compound  symmetry  system  theory  strain normal to the (110) plane [%]
CeMo2CSi2  P4/mmm  +1.5% biaxial strain in the (110) plane  PBEsol  -1.182
Ba₂ZrSnO₆  P4/mmm, #123  (110)-plane biaxial strain: +3.6%  PBEsol  -1.839